Computed values

TaNiGa [P-62m, #189]
functional: SevenNet-l3i5 (machine-learned potential)
remark: doubtful: it relaxed to a cell whose proportions differ from the given one's by over 8%
elastic modulus C44: 69.31 GPa
ν_VRH: 0.408
longitudinal sound velocity vl (polycrystalline): 4.452 km s⁻¹
transverse wave speed cT in a polycrystalline solid: 1.756 km s⁻¹
elastic Debye temperature θD: 243.8 K

ordered In0.4Ga0.6As0.8Sb0.2 [I-4m2, #119]
functional: r²SCAN
remark: doubtful: the gap is so narrow that the bands may be crossed or inverted
calculated Eg: 0.10 eV